Simulation summary

When the gas-phase dissociative electron attachment e⁻ + BF3(NHMe2) → BF2(NHMe2) + F⁻ is calculated with B2GP-PLYP-D3(BJ)//ωB97X-D3(BJ) (remark: not checked against measurements), the thermodynamic threshold energy at 0 K is 3.98 eV. When the gas-phase reaction Ca(OH)2 → Ca(OH) + OH is calculated with CCSD(T)//PBE0-D3(BJ) (remark: not checked against measurements), the ΔH_diss(298 K) of the bond is 456.0 kJ mol⁻¹.